Calculated properties

Task: estimate the PBEsol on HSE06 geometries result for a Sc-for-Ga substitution adjacent to a Ga vacancy defect in GaN (charge 0, spin 3/2, about Cs symmetry, nucleus: Ga with 4 N at 1.92 to 1.95 Å, 1.92 Å from the atom with the most spin, mean of 2 alike).
Answer: ⁶⁹Ga quadrupole coupling constant 9.90 MHz and local spin population from Voronoi analysis -0.001 electrons